Calculated properties

compound & system & method & remark & E$_{f}$ + E$_{m}$ (lowest formation energy, long-range migration barrier), q = +1 [eV] \\
\hline
H_i in low-density a-InGaZnO$_{4}$ (ρ = 5.24 g/cm³) & N = 168 atoms, sample 3, E$_{F}$ − E$_{CBM}$ = 0, with respect to ½H$_{2}$ & DD-PBE0 & a learned potential made the glass; the activation energy is too high, to judge by measurements & 0.54 \\